DFT results

Crystal & Symmetry & Case & Method & Remark & Result \\
\hline
HfZrO4 & Pc & Sc on Hf's site, an ordered alloy & HSE & the host may rearrange around Sc_Hf(+1); shallow levels aren't counted & highest stable q 1 e \\
wurtzite OZn & P6_3mc & complex of Sn on the Zn site and S on the O site & HSE & shallow levels aren't counted & highest stable q 2 e; most negative stable charge state 0 e \\